monoclinic CoNiGeSi(0 0 1) surface (P21/m, monoclinic), 11.7 Å film | DFT (r2SCAN) (remark: doubtful: it includes the strain energy of another functional's geometry) | surface energy per unit area: 1.83 J/m2
LaMnSi2 (Cmcm), (001) surface, 8.1 Å film | DFT (r2SCAN) (remark: doubtful: it includes the strain energy of another functional's geometry) | surface energy per unit area: 1.27 J/m2
defect stannite zinc thiogallate(1 0 1) surface, 13.9 Å film | PET-MAD-S 1.6 (machine-learned potential) | surface energy per unit area: 0.63 J/m2
B2 nickel monoaluminide(1 1 0) surface (Pm-3m, cubic), 6.1 Å film | DFT (PBEsol) | surface energy per unit area: 1.81 J/m2
orthorhombic CaZnF4(0 1 0) surface (Cmmm, orthorhombic), 10.6 Å film | vdW-DF-cx | surface energy per unit area: 0.68 J/m2
orthorhombic TiMoSi4(1 1 0) surface (F222, orthorhombic), 4.0 Å film | DFT (PBEsol) (remark: doubtful: it includes the strain energy of another functional's geometry) | surface energy per unit area: 2.22 J/m2
tetragonal SnSiO4(1 0 0) surface (P-421m, tetragonal), 8.9 Å film | PW91 (remark: doubtful: it includes the strain energy of another functional's geometry) | surface energy per unit area: 0.80 J/m2
trigonal Cd3S2Se(11-20) surface (P3m1, trigonal), 8.5 Å film | PET-MAD-S 1.6 (machine-learned potential) | surface energy per unit area: 0.40 J/m2
monoclinic Nb2Cr2CN(0 1 0) surface (P21/m, monoclinic), 7.6 Å film | MACE-MPA-0 (machine-learned potential) | surface energy per unit area: 2.61 J/m2
B2 ruthenium monosilicide(1 1 0) surface, 8.2 Å film | DFT (PBE) (remark: doubtful: it includes the strain energy of another functional's geometry) | surface energy per unit area: 1.55 J/m2
WMoC (P21212), (010) surface, 7.8 Å film | PET-OMat-S (machine-learned potential) | surface energy per unit area: 2.97 J/m2
Ca4Sb2Se (P-6m2), (11-20) surface, 5.0 Å film | DFT (PBEsol) | surface energy per unit area: 0.51 J/m2
orthorhombic FeCoB2(0 1 0) surface (Pmc21, orthorhombic), 7.9 Å film | PET-OMat-S (machine-learned potential) | surface energy per unit area: 2.93 J/m2
orthorhombic PtNiSi2(1 0 0) surface (Pmn21, orthorhombic), 10.6 Å film | PET-OMat-S (machine-learned potential) | surface energy per unit area: 1.50 J/m2
trigonal CoCu2(0001) surface (P-3m1, trigonal), 12.7 Å film | DFT (PBEsol) (remark: doubtful: it includes the strain energy of another functional's geometry) | surface energy per unit area: 1.72 J/m2
MgZn2Te3 (P3m1), (11-20) surface, 8.7 Å film | DFT (PBEsol) | surface energy per unit area: 0.32 J/m2
orthorhombic Ti2CuAl(1 1 0) surface (Pmmm, orthorhombic), 9.2 Å film | WC (remark: doubtful: it includes the strain energy of another functional's geometry) | surface energy per unit area: 1.89 J/m2
monoclinic In3GaTe2Se2(1 0 0) surface (C2, monoclinic), 12.2 Å film | DFT (r2SCAN) (remark: doubtful: the cells may differ in a second way, such as a distortion that only some of them made, so their differences needn't come from the stated change) | surface energy per unit area: 0.12 J/m2
orthorhombic Ru2CoAl3(1 0 0) surface (Cmmm, orthorhombic), 8.3 Å film | rev-vdW-DF2 (remark: doubtful: it includes the strain energy of another functional's geometry) | surface energy per unit area: 2.53 J/m2
rhombohedral SnCSi6(11-20) surface (R3m, rhombohedral), 3.7 Å film | PET-OMat-S (machine-learned potential) | surface energy per unit area: 0.81 J/m2
cubic LuIn3(1 1 1) surface (Pm-3m, cubic), 10.3 Å film | DFT (PBE) (remark: doubtful: it includes the strain energy of another functional's geometry) | surface energy per unit area: 0.55 J/m2
orthorhombic TaNbN2(0 1 0) surface (Imm2, orthorhombic), 5.7 Å film | DFT (PBE) | surface energy per unit area: 3.12 J/m2
orthorhombic VCoSi(0 1 0) surface (Pnma, orthorhombic), 3.6 Å film | DFT (PBE) | surface energy per unit area: 2.47 J/m2
rhombohedral BaCaF4(11-20) surface (R-3m, rhombohedral), 10.3 Å film | PET-MAD-S 1.6+D3(BJ) (machine-learned potential) | surface energy per unit area: 0.55 J/m2